{"formula": "gas-phase reaction WO2HBr → WO2 + HBr", "xc": "CCSD(T)//PBE0-D3(BJ)", "remark": "not checked against measurements; the saddle lies below the separated products", "ΔH^‡(298 K), single step [kJ mol⁻¹]": 319.3}
{"formula": "amorphous In-Zn-O with In:Zn = 2:1", "case": "O atom (bonded to 3 In; 3.85 Å from the defect) at an O vacancy (charge 0; the missing O was bonded to 3 In; nearest metals In at 1.4 Å, In at 2.1 Å, In at 2.4 Å, In at 3.3 Å and In at 3.3 Å)", "xc": "DFT-r2SCAN", "remark": "such values missed their lab check; a learned potential made the glass", "¹⁷O C_Q [MHz]": 5.29, "asymmetry parameter of the nuclear quadrupole interaction": 0.29}
{"formula": "beta-trisilicon tetranitride", "case": "defect pair of a nitrogen-site vacancy and a germanium-on-silicon substitution, charge -2, spin 1/2, on the N site with 3 Si at a mean 1.74 Å, about Cs symmetry, nucleus: N with 3 Si at 1.71 to 1.78 Å, 3.78 Å from the atom with the most spin, mean of 2 alike", "xc": "DD-PBE0 on HSE06 geometries", "isotropic hyperfine parameter A_iso of ¹⁴N [MHz]": 13.9, "b(¹⁴N) in A∥ = a + 2b [MHz]": 1.48, "¹⁴N quadrupole coupling constant e²qQ/h [MHz]": -2.22, "atomic spin population (Voronoi partitioning) [electrons]": 0.036}
{"formula": "amorphous InGaZnO4 quenched at 270 K/ps", "case": "O atom (bonded to 1 In and 3 Ga; to 1 In and 2 Ga without the defect; 3.15 Å from the defect) at an O vacancy (charge +2; the missing O was bonded to 1 In, 2 Ga and 1 Zn; nearest metals Ga at 2.1 Å, In at 2.2 Å, Ga at 2.3 Å, Zn at 2.4 Å and Ga at 3.6 Å)", "xc": "DFT-r2SCAN", "remark": "not checked against measurements; a learned potential made the glass; without the cell's charged background, about 0.2 eV higher per unit of positive charge; with the core hole its sign may differ", "ΔEB(O 1s, initial state) with respect to the pristine-film O average [eV]": 0.22, "O 1s binding energy shift without final-state effects, relative to the same atom in the absence of the defect [eV]": 0.67}
{"formula": "amorphous 3:1:2 indium-gallium-zinc oxide", "case": "O atom (bonded to 3 In and 1 Zn; to 4 In without the defect; 3.77 Å from the defect) at an O vacancy holding one H (charge +1; as H on metal; the missing O was bonded to 2 In and 2 Zn; nearest metals Zn at 1.8 Å, In at 2.1 Å, In at 2.5 Å, Zn at 2.6 Å and In at 3.1 Å)", "xc": "LAK on r2SCAN geometries", "remark": "such values missed their lab check; a learned potential made the glass", "¹⁷O C_Q [MHz]": 3.98}
{"formula": "pristine TiN(100)", "case": "Hf atom (bonded to 3 N and 5 C, and to N of the surface) of intact adsorbed HfCp(NMe2)3, coverage 0.86 per nm²", "xc": "RPBE ΔSCF on r2SCAN+rVV10 geometries", "remark": "not checked against measurements; less sure for a transition metal in a compound", "core-level Hf 4f7/2 binding-energy shift (relative to Hf bonded to 3 N and 5 C in gaseous HfCp(NMe2)3, after adding the adsorbate-free surface's work function) [eV]": -1.31}
{"formula": "gaseous GeBr4", "case": "name: germanium tetrabromide", "xc": "PBE0-D3(BJ)//ωB97X-D3(BJ)", "vertical ionization potential [eV]": 10.40}
{"formula": "orthorhombic Ni3Sn", "sg": "Pmmn", "case": "with the a axis shorter than b", "xc": "RPBE", "remark": "not checked against measurements", "a-axis ρ₀λ figure of merit in the constant-mean-free-path approximation [×10⁻¹⁶ Ω m²]": 9.08, "ρ₀λ product along b (constant mean free path approximation) [×10⁻¹⁶ Ω m²]": 13.4, "ρλ along the c axis at constant λ [×10⁻¹⁶ Ω m²]": 10.1, "orientation-averaged ρ₀λ figure of merit in the constant-mean-free-path approximation [×10⁻¹⁶ Ω m²]": 10.6}
{"formula": "clean Si(001)-(2×1) with one Ga atom in the nearest equivalent top-layer site not bonded to the reaction site", "case": "reaction SiH3CH3(g) → SiH2CH3* + H* (dissociative adsorption) at the two atoms of one dimer (bare Si and bare Si), 2.36 nm² cell", "xc": "HSE06-D3(BJ)//r2SCAN+rVV10", "remark": "r2SCAN+rVV10 missed its lab check on barriers", "surface reaction barrier from the adsorbed reactant, E_act [eV]": 0.27, "relative energy of the transition state (zero = separated reactants) [eV]": -0.35, "reverse reaction barrier [eV]": 2.15}
{"formula": "zincblende boron monophosphide", "case": "cobalt-on-boron substitution, charge +1, 1 unpaired electron, no free-carrier scattering, 1e20 defects/cm³", "xc": "PBEsol (partly with r2SCAN force constants) + T-matrix and Boltzmann transport", "remark": "the same calculation in r2SCAN missed its lab check on dopants that give free carriers; leaves out scattering by the defect's spin or reorientation; rough, as its spin state depends on the k-points", "LTC at room temperature with a 20 nm boundary MFP [W/m-K]": 24.0, "LTC at room temperature with a 100 nm boundary MFP [W/m-K]": 47.2, "LTC at room temperature with a 1000 nm boundary MFP [W/m-K]": 66.6}
{"formula": "thermal ALD, film: MoSi2, starting surface: tetragonal MoSi2(112), Si-terminated, pulse sequence: MoI4, SiHCl3, H2", "case": "doses: 10 Pa for 2 s then 100 Pa for 10 s then 100 Pa for 10 s, with 5 s purges", "xc": "a mean-field microkinetic model on rev-vdW-DF2 (worse than guessing on published processes)", "remark": "this model missed its lab check; growth from the precursor alone may be false; no growth of MoSi2, with solid MoI2 favoured; that may be false, as this functional puts deposition too far uphill; not yet steady", "net number of Mo atoms deposited per unit area per cycle at 100 °C [atoms/nm²]": 0.011, "net number of Si atoms deposited per unit area per cycle at 100 °C [atoms/nm²]": -0.010, "net number of Mo atoms deposited per unit area per cycle at 200 °C [atoms/nm²]": 0.00, "net number of Si atoms deposited per unit area per cycle at 200 °C [atoms/nm²]": 0.00}
{"formula": "amorphous 2:1:2 indium-gallium-zinc oxide", "case": "In atom (with a share of the trapped electrons; neighbours O at 2.16, 2.26, 2.28, 2.34 and 2.65 Å; nearest metal Ga at 2.59 Å; 4.85 Å from the defect) at interstitial H (charge -1; as a hydroxyl; nearest metals Zn at 2.3 Å, Ga at 2.5 Å, Ga at 2.5 Å, Zn at 2.6 Å and Zn at 2.8 Å)", "xc": "DFT-r2SCAN", "remark": "a learned potential made the glass; metals trap two of the electrons, and in HSE06 such forms are almost never as stable as charge +1", "Δns in the atomic sphere relative to the same atom without the defect": 0.12}
{"formula": "the reaction Ir(EtCp)(cod)* → Ir(EtCp)* + cod* on Si-terminated IrSi(011) (axes b < a < c)", "case": "cod: 1,5-cyclooctadiene", "xc": "RPBE//rev-vdW-DF2", "remark": "the path may rise further; the barrier may be far too high, as the path may not begin at the reactant's lowest pose; only an estimate, as no saddle converged; the reactant is unbound in this method, so this means little", "energy barrier for the surface reaction from the adsorbed initial state [eV]": 0.47}
{"formula": "gas-phase dissociation Ru(CO)2(PMe3) → Ru(CO)2 + PMe3", "xc": "PBE0-D3(BJ)//ωB97X-D3(BJ)", "remark": "not checked against measurements", "bond dissociation energy at 0 K [eV]": 1.98}
{"formula": "subsurface interstitial N under the Cu(111) surface", "case": "2.0 N atoms/nm², most stable site up to 2.15 Å deep", "xc": "BEEF-vdW on rescaled rev-vdW-DF2 geometries", "remark": "the same calculation in rev-vdW-DF2 missed its lab check on pure metals", "reaction energy ΔE for NH3(g) → absorbed N + 3/2 H2(g) (ΔE < 0 exothermic) [eV]": 2.70, "relative energy vs. surface N [eV]": 0.31}
{"formula": "α-quartz SiO2(0001) surface at a geminal hydroxyl coverage of 9.7 nm⁻²", "case": "surface O atom (bonded to Si, and to Si of the adsorbate; accepting an H bond from O; 0.1 Å above the adsorbate-free surface's top heavy atom) beside the adsorbed product of the step O-H* + SiMe3(NMe2) → O-SiMe3* + HNMe2, coverage 0.70 per nm²", "xc": "HSE06 ΔSCF on r2SCAN+rVV10 geometries", "remark": "its lab check passed, but had no case like this; the product may have lower forms", "oxygen 1s ionisation energy referred to the adsorbate-free surface's vacuum level after calibration against a single measured line [eV]": 537.62, "XPS chemical shift of O 1s from the substrate component [eV]": -0.36}
{"formula": "BH(ads) on O-precovered Mo(110) with an O areal density of 8.0 × 10^14 cm⁻²", "case": "1.12 nm² cell", "xc": "r2SCAN+rVV10//rev-vdW-DF2", "remark": "the same calculation in rev-vdW-DF2 missed its lab check on clean surfaces", "formation energy relative to BH3(g) and H2(g) [eV]": -1.26, "ΔΔE_ads vs. clean surface (positive = weaker binding) [eV]": 0.55}
{"formula": "Si dangling bond (backed by three N) with added Cl near the interface of SiO2 on Si3N4", "case": "6.8 Å into the amorphous Si3N4 from interface 1", "xc": "DFT-r2SCAN", "remark": "one site in one model; a nearby site is lower; a lower state of another sort isn't counted; the site was built around H, so may be tight; a lower structure may be missing; not checked against measurements", "Cl binding energy at fixed charge state q = 0 (free-atom reference, positive = bound) [eV]": 3.74}
{"formula": "cubic Pt (platinum)", "sg": "Fm-3m", "case": "free-standing (111) slab, 0.45 nm thick,, 2 atomic layers, 300 K, current along [10-1]", "xc": "r2SCAN on rescaled PBEsol geometries", "remark": "not checked against measurements", "ballistic conductance per unit width [G₀/nm]": 11.9, "ballistic conductance per unit area [×10¹⁵ S/m²]": 2.02, "per-area ballistic conductance ratio (G/A)/(G/A)_bulk": 0.996, "electrical conductivity normalized to the bulk value for the same constant relaxation time": 0.938}
{"formula": "SnO2 (P42/mnm) with F on 3.12% of the O sites (1.7×10²¹ cm⁻³)", "case": "periodic array of neutral dopants, at the undoped r2SCAN lattice, no spin-orbit coupling", "xc": "LAK on r2SCAN geometries", "remark": "not checked against measurements", "impurity scattering potential for electrons (rms matrix element times cell volume) at q = 0.82 Å⁻¹ and 1.90 eV from the conduction band edge [eV Å³]": 38}
{"formula": "fluorine transfer from adsorbed Ta(NH)F to the N-terminated ε-TaN(10-11) surface to form adsorbed Ta(NH)", "xc": "rev-vdW-DF2", "remark": "this method puts whole depositions too far uphill", "ΔEr (each adsorbed species calculated separately) [eV]": 0.34}
{"formula": "O-precovered Ru(0001) (0.25 ML, hcp sites, 2×2)", "case": "O atom (in CO; bonded to C) of reacted COS (split into CO (on Ru) and S (on Ru)), coverage 0.99 per nm²", "xc": "RPBE ΔSCF on r2SCAN+rVV10 geometries", "remark": "not checked against measurements; other products may be lower", "BE(O 1s) + Φ(adsorbate-free surface) − BE(O 1s, O bonded to C in COS gas) [eV]": -3.43}
{"formula": "gaseous BH3(NCMe)", "case": "name: (acetonitrile)trihydridoboron", "xc": "binary-encounter-Bethe (BEB) theory on Hartree-Fock orbitals with an ωB97M-V threshold", "remark": "not checked against measurements", "total cross section for ionization by electron impact at 100 eV [Å²]": 8.94, "total cross section for ionization by electron impact at 200 eV [Å²]": 7.04, "total cross section for ionization by electron impact at 500 eV [Å²]": 4.11, "total cross section for ionization by electron impact at 1000 eV [Å²]": 2.49}
{"formula": "oxidative addition reaction Ru(CO)4 + HCl → RuHCl(CO)4 in the gas phase", "xc": "ωB97X-D3(BJ)", "q(Ru) (Hirshfeld, product) [e]": 0.24}